First-principles data

We ran optB88-vdW//rev-vdW-DF2 on breakdown of SiCl3CH3 already adsorbed on Co/Si-terminated CoSi2(110) into CH3* and SiCl3* (remark: the same calculation in rev-vdW-DF2 missed its lab check; a lower path, on which other bonds change too, may exist) and found that its ETS − EIS, with the adsorbed reactant as initial state is 1.72 eV and its transition-state energy referenced to the vapor-phase reactant is 1.13 eV.
When the non-polar Pbcn phase of HfO2 with 6.25% of the cations replaced by Lu and 1.56% of the O sites vacant for charge compensation (polar-phase (001) in-plane lattice, ε∥ = -2%, this phase in its lowest-energy epitaxial orientation, single quasirandom Hf30Lu2O63 supercell) is calculated with r2SCAN+rVV10, the mean qB(Lu) is 2.22 e, the mean qB(Hf) is 2.73 e and the mean qB(O) is -1.37 e.
When Au incorporated on the Ga sublattice (Au_Ga) in gallium arsenide (total magnetization (μB): 3 for q = +1, 2 for q = 0) is calculated with HSE06 (remark: the spin is unsure; one charge would lose its carrier to a band; such energies were too low in their lab check), the vertical emission energy for radiative electron capture at charge state +1 is 1.25 eV and the vertical excitation energy from the VBM to the defect level, initial charge state +1 is 0.10 eV.
We ran spin-polarized r2SCAN+rVV10 on geometries relaxed without spin on a shorted capacitor of polar (Pca21) Hf0.5Zr0.5O2 (001) between Ti-ended TiN(111) electrodes (8 cation planes thick, ordered alloy, rock-salt TiN strained to fit the film, abrupt single-domain model, polarization counted from cubic fluorite, polarized from bottom to top, with one O moved from the film's outermost layer into the electrode at the top interface, one per 79 Å², neutral cell) (remark: the same calculation in r2SCAN+rVV10 missed its lab check; an electrode reconstructed; the defect may be spread over several sites; the film became distorted at an interface) and found that its net energy of relocating that O atom into the electrode is 0.35 eV.
When the vacancy–vacancy complex (V_F–V_F) in cubic calcium fluoride (space group Fm-3m, no. 225) (charge 0, atom: Ca with 6 F at 2.34 to 2.35 Å, 2.4 Å from the defect) is calculated with r2SCAN (remark: leaves out electrons in basins with no nucleus), the Ca Bader charge q (ground state) is 1.45 e and the Ca Bader charge variation ΔQ with respect to the perfect lattice is -0.24 e.
We ran PBEsol on r2SCAN+rVV10 geometries on a free-standing Hf0.5Zr0.5O2 slab (parent phase: polar orthorhombic Pca21, orientation: (001), cation layers: 6) (polar axis along c, alternating Hf and Zr planes, clean surfaces labeled by the as-cut polarization) (remark: not checked against measurements; the film left that phase as it relaxed, and what it became depends on the search) and found that its ΔE_vac (P+ surface minus P− surface) is 0.00 eV.
We ran RPBE//rev-vdW-DF2 on the reaction NiCp(NO)(g) + 5 NH3(g) → Ni(s) + 5 HCN(g) + 15/2 H2(g) + NO(g) (remark: this method missed its lab check, putting depositions too far uphill) and found that its electronic reaction energy ΔEr is 10.50 eV, its Gibbs free energy of reaction at 200 °C and 1 bar partial pressure of each gas is 3.85 eV, its Gibbs free energy of reaction at 300 °C and 1 bar partial pressure of each gas is 2.83 eV and its Gibbs free energy of reaction at 400 °C and 1 bar partial pressure of each gas is 1.80 eV.
We ran r2SCAN with HSE06 band edges on a Sn substitutional on Dy in bixbyite Dy2O3 (site 8a, first shell 6 × O at 2.28 Å on average, in the dopant's best-case growth limit, with Sn at 0 eV and Dy at -4.95 eV versus their elemental reference phases) (remark: the guest's 4f shell is frozen; not checked against measurements) and found that its formation energy at the VBM for charge state 0 is 1.77 eV and its defect formation energy with EF halfway between the VBM and CBM is 0.11 eV.
When water attack on cluster-modeled SiGe (SiH2(GeH3)-GeH3) with Si-Ge bond rupture in aqueous solution (microsolvated by 6 additional waters, in pure water, associative channel) is calculated with r2SCAN-D4/SMD//B3LYP-D4 (remark: this method missed its lab check), the Gibbs free energy of the reactant complex relative to the separated reactants at 25 °C is 25.0 kJ mol⁻¹, the ΔG(INT1, adduct) at 25 °C relative to separated reactants is 85.1 kJ mol⁻¹, the Gibbs energy at 25 °C of the second transition state, where the silicon–germanium bond breaks, referenced to infinitely separated reactants is 97.3 kJ mol⁻¹, the ΔG of the second intermediate vs. separated reactants (bond broken, new group bound to the center, 25 °C) is 83.7 kJ mol⁻¹ and the Gibbs energy ΔG of the post-reactive complex relative to the reactants at infinite separation (25 °C) is -25.9 kJ mol⁻¹.
We ran ωB97M-V/SMD//B3LYP-D4 with no outer waters on the aqueous conversion of [Bi(C3H4N2)2(H2O)6]³⁺ (dodecahedral, singlet, ligand bound by 2 ring N, protonated at ring N ×2) to [Bi(C3H4N2)2(H2O)5]³⁺ (pentagonal bipyramidal, singlet, ligand bound by 2 ring N, protonated at ring N ×2) (balanced by liquid water; ligand, in any protonation state: imidazole) (remark: not checked against measurements) and found that its standard Gibbs energy difference (products − reactants) at 25 °C is -4.1 kJ mol⁻¹.
When InGaZnO4 (R3m) with Y on 11.1% of the Zn sites (1.4×10²¹ cm⁻³) (crystal with Ga and Zn in separate layers, periodic array of neutral dopants, at the undoped r2SCAN lattice, no spin-orbit coupling) is calculated with r2SCAN (remark: the same calculation in HSE06 missed its lab check), the theoretical doping-induced band gap change between the host-like band edges is 0.185 eV.
We ran optB88-vdW//rev-vdW-DF2 on the reaction SiH2I2* → SiH2I* + I* on Ru/Si-terminated CsCl-type RuSi(110) precovered with 7.2 Cl per nm² (0.97 nm² cell) (remark: not checked against measurements; the layer rearranges into a higher form than its reference, and a lower one may exist; an adsorbed state may be short-lived; the surface itself rearranges) and found that its reaction energy with each species adsorbed separately is -0.45 eV.
We ran r2SCAN on an In atom (with a share of the trapped electrons; neighbours O at 2.10, 2.17, 2.25 and 2.38 Å; nearest metal In at 2.81 Å; 2.42 Å from the defect) at an O vacancy holding one H (charge -1; as H on metal; the missing O was bonded to 1 In, 1 Ga and 2 Zn; nearest metals Ga at 1.9 Å, Zn at 2.1 Å, In at 2.4 Å, Zn at 2.6 Å and In at 3.3 Å) in In-Ga-Zn oxide (amorphous, 1:1:4 metal atomic ratio) (remark: such values missed their lab check, which had only other elements; a learned potential made the glass; it may ionize in a larger cell; metals trap two of the electrons, and in HSE06 such forms are almost never as stable as charge +1; the sign means little, as η is near 1) and found that its quadrupole coupling constant C_Q of ¹¹⁵In is 315 MHz and its quadrupolar asymmetry is 0.94.
When the reaction H2* + I* → HI* + H* on Al/Sc-terminated Al3Sc(111) precovered with 6.0 I per nm² (1.16 nm² cell) is calculated with harmonic transition-state theory on r2SCAN+rVV10//rev-vdW-DF2 (remark: the same calculation in rev-vdW-DF2 missed its lab check on clean surfaces' barriers; the barrier may be too high, as the path starts above the reactants' lowest state), the log10 of the forward rate constant in site⁻¹ s⁻¹ at 200 °C and unit coverages is -1.4, the log10 of the forward rate constant in site⁻¹ s⁻¹ at 300 °C and unit coverages is 0.5, the log10 of the forward rate constant in site⁻¹ s⁻¹ at 400 °C and unit coverages is 1.7 and the log10(k_rev/s⁻¹) at 300 °C, per site at unit coverages is 8.5.
We ran optB88-vdW//rev-vdW-DF2 on the dissociation of SiF4* into SiF3* and F* on the Si-terminated (112) surface of tetragonal WSi2 precovered with 14.5 Si/nm² (A = 1.24 nm²) (remark: the same calculation in rev-vdW-DF2 missed its lab check on clean surfaces' barriers; the surface itself rearranges; an adsorbed state may be short-lived; the barrier may be far too high, as the path may not begin at the reactant's lowest pose; the search may have missed a lower arrangement of the layer; DFT didn't follow the whole path) and found that its reverse activation barrier from the separately adsorbed products is 1.84 eV.
We ran LAK on r2SCAN geometries on an O atom (bonded to 1 In and 3 Ga; 2.83 Å from the defect) at an O vacancy holding two H (charge 0; as two H on metals; the missing O was bonded to 3 Ga and 1 Zn; nearest metals Ga at 1.7 Å, Ga at 2.0 Å, Ga at 2.4 Å, Zn at 2.7 Å and Ga at 3.5 Å) in In-Ga-Zn oxide (amorphous, 1:4:1 metal atomic ratio) (remark: such values missed their lab check; a learned potential made the glass) and found that its C_Q (e²qQ/h) of ¹⁷O is 1.81 MHz.
When the band of the umbrella of CH3 bonded to In (2 modes per cell) at the reacting site after the step O-SiMe3* + InMe3 → O-InMe2* + SiMe4 (earlier: SiMe3(NMe2) binds at O-H and loses NMe2 as HNMe2) on SiO2(101) (α-cristobalite, 4.9 single silanols/nm²) (simulation cell of 1.6 nm²) is calculated with rev-vdW-DF2 (remark: such values missed their lab check in r2SCAN+rVV10; the product may have lower forms), the mean harmonic wavenumber weighted by IR intensity is 1161 cm⁻¹.
We ran HISS on Si on Hf's site next to a vacancy of O in monoclinic HfO2 (space group P21/c) (on the O site with 3 Hf neighbours at a mean 2.08 Å, net spin 0 μB at charge 0 and 1 μB at charge -1) (remark: one vibration describes it poorly; the carrier changes its orbital on the way; such barriers missed their lab check, and real ones can be far lower) and found that its activation barrier for capture of an electron at charge 0, Marcus model is 0.00 eV.
We ran DD-RSH-CAM on Pt incorporated on the Hf sublattice (Pt_Hf) in zircon-type hafnium silicate and found that its nearest-neighbour Pt–O distance, charge state -4 is 1.94 Å and its Δr(Pt) from the lattice site, q = -4 is 1.52 Å.
When a Ga atom (bonded to 4 O; 3.59 Å from the defect) at an O vacancy holding two H (charge 0; as two H on metals; the missing O was bonded to 2 In and 1 Ga; nearest metals Ga at 1.9 Å, Ga at 2.7 Å, In at 2.9 Å, Ga at 3.2 Å and In at 3.3 Å) in amorphous In-Ga oxide (In:Ga = 1:2) is calculated with r2SCAN (remark: not checked against measurements; a learned potential made the glass; with the core hole its sign may differ), the Ga 1s binding energy shift in the initial-state approximation, relative to the Ga mean in the pristine film is -0.21 eV and the defect-induced initial-state shift in the Ga 1s binding energy of the same atom is -0.01 eV.
We ran r2SCAN on Zn incorporated on the Si sublattice (Zn_Si) in orthorhombic silicon carbodiimide nitride (space group Aea2, no. 41) and found that its nearest-neighbour Zn–N distance, charge state -1 is 1.93 Å, its Δr(Zn) from the lattice site, q = -1 is 0.12 Å, its nearest-neighbour Zn–N distance, charge state -2 is 1.94 Å and its Δr(Zn) from the lattice site, q = -2 is 0.21 Å.
We ran HSE06 (relaxed in HSE06) on an interstitial O2 molecule in amorphous Ga-Zn oxide (Ga:Zn = 1:2) (at a site beside a void where it rests at charge 0 as a triplet O2 molecule, with O bonded to no metal, and O bonded to Zn at 2.49 Å, Fermi level at the conduction band minimum, against O2 gas) (remark: a learned potential made the glass; not checked against measurements, and a related check on crystals missed; without dispersion; one site in one model) and found that its ΔEf (charge 0) is 0.48 eV, its ΔEf (charge -1) is -0.24 eV and its ΔEf (charge -2) is -0.87 eV.
We ran r2SCAN on an O atom (bonded to 4 In; 3.65 Å from the defect) at interstitial H (charge +1; as a hydroxyl; nearest metals Zn at 2.6 Å, In at 2.7 Å, In at 3.0 Å, In at 3.0 Å and In at 3.0 Å) in In-Ga-Zn oxide (amorphous, 2:1:1 metal atomic ratio) (remark: such values missed their lab check; a learned potential made the glass; includes a lasting rearrangement of the glass) and found that its C_Q (e²qQ/h) of ¹⁷O is -2.49 MHz and its quadrupolar asymmetry is 0.30.
When the ligand transfer F* + HCl → Cl* + HF, which hands Cl to a top Al atom (originally bonded to 5 F) on (01-12) surface of α-AlF3 at its pentacoordinate site (cell area 1.92 nm²) is calculated with rev-vdW-DF2//r2SCAN+rVV10 (remark: not checked against measurements), the ΔE_min of the bound states found relative to the separated reactants is -1.08 eV.
We ran r2SCAN+rVV10 on polar Pca2₁ Hf0.25Zr0.75O2 containing Sc on 12.5% of cation sites together with compensating O-site vacancies on 3.12% of O sites (unstressed, one Zr21Hf7Sc4O62 SQS, uniform polarization inversion, polar → tetragonal → reversed polar) (remark: not checked against measurements; probably an upper bound) and found that its switching barrier Eb is 14.9 meV per formula unit.
When the reaction Hf-O + NH3 → Hf-NH2 + H-O of one molecule with one Hf-O bond in glassy HfAl2O5 (single representative site, r(Hf–O) = 2.12 Å, 6 O on the attacked Hf, 2 Al + 1 Hf on the leaving O, angles to the bond 117°/132°) is calculated with transition-state theory on r2SCAN+rVV10 (remark: not checked against measurements; a learned potential made the glass; other bonds change too; may be several orders of magnitude too high; the search is unsure in glasses with a metal; includes the molecule's move from another atom, where it may react more easily; the attacked bond doesn't fully break; no tunnelling or back reaction), the decadic logarithm of the rate coefficient in s⁻¹ for a molecule in the site neighbouring the bond at 25 °C is -20.8.
We ran r2SCAN molecular dynamics on the recoil ejection of F from the surface of fluorinated bixbyite In2O3(111), with 10.1 F per nm² (single recoil event of 4.362 eV, outermost F knocked outward at 0° to the surface normal, 1 F-In bond to the substrate, 1.78 nm² supercell at 0 K) and found that its change in potential energy ΔU at t = 8.41 fs is 1.08 eV, its change in potential energy ΔU at t = 18.72 fs is 2.28 eV, its change in potential energy ΔU at t = 31.9 fs is 2.91 eV, its change in potential energy ΔU at t = 45.11 fs is 3.18 eV and its change in potential energy ΔU at t = 62.72 fs is 3.36 eV.
We ran PBE0-D3(BJ)//ωB97X-D3(BJ) on the gas-phase ligand exchange Ir(acac)(cod) + SiH(CH3)3 → IrH(cod) + Si(CH3)3(OC(CH3)(CHC(CH3)(O))) (acac: acetylacetonate, cod: 1,5-cyclooctadiene) (remark: not checked against measurements) and found that its enthalpy change from reactants to products at 298 K is 142.2 kJ mol⁻¹.
When amorphous Zr2Al2O7 with one added Ag atom (charge -1, Fermi level at the gap centre, ⟨lowest-energy site⟩ averaged over the simulation cells) is calculated with r2SCAN (remark: not checked against measurements; a learned potential made the glass; charge or spin leaves the guest in some cells), the insertion energy relative to bulk Ag is 4.15 eV and the solution energy referenced to the isolated Ag atom is 1.28 eV.
We ran r2SCAN on N bound to a monovacancy in hexagonal osmium (space group P63/mmc, no. 194) (vacancies in thermal equilibrium, N2 partial pressure of 1 bar, neglecting compound formation) (remark: not checked against measurements) and found that its log₁₀ ceq (dissolved N atoms per host atom, T = 100 °C) is -63.8, its log₁₀ ceq (dissolved N atoms per host atom, T = 400 °C) is -37.2 and its log₁₀ ceq (dissolved N atoms per host atom, T = 800 °C) is -24.8.
When a single Al adatom on clean TiC(100) (unreacted with the surface) is calculated with PBEsol (remark: the same calculation in r2SCAN+rVV10 missed its lab check), the energy released on adsorbing a free atom from vacuum (positive if exothermic) is 2.91 eV.
When the reaction Ti(CH3)Cl3* → TiCl3* + CH3* on Al-terminated γ-TiAl(110) precovered with 6.6 C2H5 per nm² (1.37 nm² cell) is calculated with rev-vdW-DF2 (remark: this method missed its lab check on clean surfaces' barriers; the barrier may be far too high, as the path may not begin at the reactant's lowest pose; the surface itself rearranges; the layer rearranges into a higher form than its reference, and a lower one may exist; may include a further rebuilding of the surface), the transition-state energy referenced to the vapor-phase reactant is 2.53 eV.